Computed values

At the PBEsol on rescaled r²SCAN geometries level, an unsupported (101̄1) film with a thickness of 1.13 nm, made of NbSi₂ (P6₂22, hexagonal) (29 atomic planes, both surfaces truncated at the Si plane 0.67 Å above the next Si plane) (remark: not checked against measurements; partly reconstructed from the ideal cut) shows a per-atom excess energy E_exc vs. bulk (0 K, extra atoms vs. diamond Si) of 0.356 eV/atom and an E_excess/A_nominal at 0 K (surplus atoms vs. diamond Si) of 2.22 J m-2.
According to HSE06, the gallium-nitrogen pair (Ga_Al–N_O) in theta-Al₂O₃ (C2/m, monoclinic) (lowest formation energy configuration for each q) (remark: not checked against measurements) has a relaxation volume of the defect with charge 0 of 4.9 Å^3.
According to ωB97M-V/SMD//B3LYP-D4, Si–Ge bond cleavage in SiH(OH)₂-GeH₃ (a cluster model of SiGe) by aqueous F⁻ in the presence of NH₄⁺ (extra explicit H2O: 3, etchant: 1 mol/L, preassociated, mechanism: associative) (remark: this method missed its lab check) has a Gibbs free energy of the product complex relative to the separated reactants at 25 °C of -79.5 kJ/mol.
According to RPBE//rev-vdW-DF2, the reaction HCHO* → CH2* + O* on Rh(111) precovered with 1.3 hfac per nm² (1.57 nm² cell, hfac: hexafluoroacetylacetonate) (remark: not checked against measurements) has a reaction energy for separately adsorbed reactants and products of -0.10 eV.
At the DD-r²SCAN level, chromium replacing magnesium (Cr_Mg) in rock salt MgO (overall spin moment 2 μB when the defect charge is +2, 3 μB when it is +1) (remark: the carrier changes its orbital on the way; from an extrapolated curve; such barriers missed their lab check, and real ones can be far lower) shows a classical hole trapping barrier from configuration-coordinate potential energy curves, defect charge +1 before capture of 0.01 eV.
At the G0W0@ωB97X-D3(BJ)//ωB97X-D3(BJ) level, gaseous SiHBr2I (name: dibromoiodosilane) shows a binding energy of occupied level 7 counted down from the HOMO, degenerate levels counted once of 17.6 eV.
According to PBEsol, an aluminum interstitial (Alᵢ) in zinc blende BAs (at the global minimum of its migration energy profile) (remark: not checked against measurements) has a trace of the relaxation volume tensor for q = +3, E_F at the VBM of 17.2 Å^3 and a ΔV_rel (q = +3, E_F = E_C) of 13.8 Å^3.
At the rev-vdW-DF2 level, Cl-precovered (10.3 atoms/nm²), Si-terminated C54-TiSi₂(111) with adsorbed SiH₂CH₃ (lateral cell area: 1.36 nm²) (remark: the surface itself rearranges; the layer rearranges into a lower form than its reference; the layer has a lower arrangement that the search missed; may include a further rebuilding of the surface) shows an adsorbate net charge from Bader charge analysis of -0.15 e, a work function change upon adsorption, ΔΦ of -0.38 eV and an ω_max of the adsorbate (harmonic) of 3068 cm⁻¹.
At the HSE06 on r²SCAN geometries level, an O atom (bonded to 2 Ga and 1 Zn; 3.63 Å from the defect) at interstitial H (charge -1; as a hydroxyl; nearest metals Zn at 2.4 Å, Ga at 2.4 Å, Ga at 2.5 Å, Ga at 2.7 Å and In at 2.9 Å) in amorphous oxide with a metal composition of In:Ga:Zn = 3:2:1 (remark: such values missed their lab check; a learned potential made the glass; metals trap two of the electrons, and in HSE06 such forms are almost never as stable as charge +1; includes a lasting rearrangement of the glass) shows a ¹⁷O quadrupolar coupling constant C_Q of 5.34 MHz.
According to ωB97X-D3(BJ), the gas-phase abstraction Ru(chd)(CO)3 + Br → Ru(cyclo[CH2CHCHCHCHCH])(CO)3 + HBr (chd: 1,3-cyclohexadiene) has a C–H bond distance (reacting bond, first reactant) of 1.10 Å, a MBO(C–H) for the reacting bond in the first reactant of 0.94, a net charge on the Ru atom in reactant 1 by Hirshfeld partitioning of 0.28 e and a q_Hirshfeld(C) at the reaction site in the first reactant of -0.08 e.
At the LAK on r²SCAN geometries level, an O atom (bonded to 2 In and 1 Ga; 3.62 Å from the defect) at an O vacancy with one H 3.6 Å away (charge -1; as H on metal; the missing O was bonded to 2 In and 1 Zn; the metals nearest to the vacant site are In at 1.6 Å, In at 2.1 Å, In at 2.2 Å, Zn at 2.6 Å and Zn at 3.1 Å) in amorphous In-Ga-Zn oxide (In:Ga:Zn = 3:1:1) (remark: such values missed their lab check; a learned potential made the glass; it may ionize in a larger cell; metals trap two of the electrons, and in HSE06 such forms are almost never as stable as charge +1) shows a ¹⁷O quadrupolar coupling constant C_Q of 3.94 MHz.
According to rev-vdW-DF2, Ir(hfac)(CO)₂* → Ir(hfac)(CO)* + CO* on Ir(111) at 5.0 O per nm² precoverage (1.61 nm² cell, hfac: hexafluoroacetylacetonate) has a breaking Ir-C bond distance at the TS of 2.93 Å, a ν_imag of the transition state (magnitude, slab frozen) of 47 cm⁻¹, a net Bader charge of the adsorbate at the transition state of -0.13 e and a ZPE correction to E_a,fwd of -0.01 eV.
At the r2SCAN level, Ti diffusion along the coincidence interface of Ru(0001) with Ta-terminated WC-type TaN(0001) (surface cell ratio 16:13, misorientation 13.9°, ε1 = 2.2% and ε2 = 2.2% in TaN) (remark: this method missed its lab check; an idealized interface) shows a Ti–V pair migration energy along [21̄1̄0] (Ru sites) of 2.33 eV and a Ti–V pair migration energy along [011̄0] (Ru sites) of 2.33 eV.
At the r²SCAN+rVV10 level, MoS₂ (P6₃/mmc, hexagonal) (2H, tensile loading ∥ [0001], uniaxial stress state) shows a tensile modulus at low strain of 47 GPa.
According to optB88-vdW//rev-vdW-DF2, the reaction MoOBr2* → MoOBr* + Br* on Mo/Si-terminated tetragonal MoSi2(110) (remark: the same calculation in rev-vdW-DF2 missed its lab check) has a reaction barrier measured from the adsorbed reactant of 0.78 eV.
According to ωB97M-V/SMD//B3LYP-D4, the second transition state in the aqueous cleavage of the Si-O bond of SiF-O at a corner of the prism Si6O9, on the edge between its two triangles, whose other corners bear H (a cluster model of SiO2) by water (helped by H3PO4) (3 further explicit waters, etchant at 1 mol/L, associative path; at this point: H transfer) has a Wiberg bond order (WBO) of the silicon–oxygen bond to the leaving group of 0.63, a partial charge on the central Si from IAO population analysis of 1.92 e and a net atomic charge of the leaving O from IAO population analysis of -1.00 e.
At the r²SCAN+rVV10 level, the reaction Sn* + 4 F* + 2 Zn(C2H5)2(g) → Sn vacancy + SnF2(C2H5)2(g) + 2 ZnF(C2H5)(g) at a top Sn atom (originally bonded to 5 O and 1 F) on fluorinated rutile SnO₂(110) surface with F coverage of 9.3 nm⁻² (A = 1.29 nm² per surface cell) (remark: this method missed its lab check on which materials etch; sensitive to the slab's thickness) shows an overall reaction energy, normalized per atom removed of 4.40 eV.
According to rev-vdW-DF2//r²SCAN+rVV10, the reaction N-AlMe(OiPr)* + N2H4 → N-Al(OiPr)(NHNH2)* + CH4 (co-reactant's ligand exchange; following N-H* + AlMe2(OiPr) → N-AlMe(OiPr)* + CH4; the grafted Al is bonded to one N and one NH2 of the surface) on AlN(10-10), with one NH2 on each top Al and one H on each top N (0.93 nm² cell) (remark: r2SCAN+rVV10 missed its lab check on barriers; a higher saddle may lie on the way; a lower path may exist) has an activation energy from the adsorbed state of 1.61 eV, a ΔE‡ measured from the infinitely separated reactants of 1.09 eV, an E_a,rev (from adsorbed products) of 1.87 eV and a ΔE‡_overall, largest rise from any state to a subsequent one, desorption step included of 1.61 eV.
At the r2SCAN level, an O atom (bonded to 2 In and 1 Ga; 3.20 Å from the defect) at an O vacancy (charge +2; the missing O was bonded to 1 In and 2 Ga; nearest metals Ga at 2.1 Å, Ga at 2.2 Å, In at 2.9 Å, In at 3.3 Å and Ga at 3.4 Å) in amorphous In-Ga oxide (In:Ga = 1:2) (remark: such values missed their lab check; a learned potential made the glass) shows a ¹⁷O quadrupolar coupling constant C_Q of 4.94 MHz and a η (EFG) of 0.13.
At the HSE06 level, interstitial H near the SiO₂/Si(111) interface (interface 1, 3.4 Å deep in a-SiO₂, charge +1 with 1 O neighbours, charge -1 with 1 Si neighbours, Fermi energy at the silicon valence-band top, H₂-molecule reservoir) (remark: one site in one model; its rebonding leaves an atom further out short of a bond; the H stays a proton, with its electrons on the stack's own atoms; not checked against measurements) shows a formation energy of the defect with charge q = 0 of 2.06 eV.
According to RPBE//r²SCAN+rVV10, the reaction InCH3(g) → InCH3* (adsorption of a growth species) on bare InSb(110) surface (lateral cell area of 1.80 nm²) (remark: not checked against measurements) has a ΔE_ads (negative when energetically favorable) of -0.93 eV.
At the r²SCAN ΔSCF on r²SCAN+rVV10 geometries level, a surface Zn atom (bonded to 3 F and O, and to O of the adsorbate; 1.3 Å below the adsorbate-free surface's top heavy atom) beside reacted hexafluoroacetylacetone (enol) (split into C5HF6O2 (on Zn) and H (on O)) on fluorinated wurtzite ZnO(101̄0) (F coverage 11.9 nm⁻²) (surface concentration Γ = 0.75 nm⁻²) (remark: its lab check passed, but had no case like this; the surface is metastable, as it has a lower form; other products may be lower) shows a Zn 2p3/2 binding energy shift relative to the substrate peak of 0.42 eV, a Zn 2p3/2 initial-state shift vs. the substrate line of -0.40 eV and a Zn 2p3/2 final-state shift vs. the substrate line of 0.82 eV.
At the r²SCAN+rVV10 on rev-vdW-DF2 geometries level, an ordered monolayer of the phosphonic acid C18H39O3P (R-PO(OH)2 → RPO3H* + ½ H2, R = octadecyl) on bare CoSi2(111), ending in a Si-Co-Si trilayer (remark: this kind of calculation missed its lab check; at one density or more, a proton has passed between the heads, so the equation gives their average form; at one density or more, includes a rearrangement of the surface) shows a packing density with the lower energy per molecule (3.28 vs. 4.1) of 4.10 molecules/nm².
At the PBEsol level, the band of the skeletal bend at Mo bonded to Cl and three O (mixed with the torsion of OH bonded to Si; 2 modes per cell) at the reacting site after the step O-H* + MoO2Cl2 → O-MoO2Cl* + HCl on OH-terminated Si(111) (one OH per surface Si atom) (A_cell = 1.2 nm²) (remark: not checked against measurements; an idealized termination; the product may have lower forms; rough, from few k-points) shows an absolute IR intensity A per cell (E ∥ surface, both directions summed) of 340 km/mol.